When the As_Si defect (site 1 of 3) in tetragonal Fe4TiSi3 [P4/mmm] (sublattice concentration 1/12) is calculated with PBEsol, the energy of substitution is 2.0 eV.
We ran PBEsol on a (110) film of BaSrIn (about 14 Å thick, with Na for the outermost Ba) and found that its density of states within about 0.2 eV of the Fermi energy is 1.322 states/eV per atom.
We ran PBEsol on Zr substituting for Sc (site 2 of 2) in ScInGaN3 [P3m1] (1 in 6) (remark: doubtful) and found that its net μ_spin per cell is 0.171 μ_B and its largest atomic spin magnetic moment is 0.013 μ_B.
When the (001) surface of BaSnF6 [Fm-3m] (13.6 Å film) is calculated with TASK, the ionisation energy is 9.2 eV.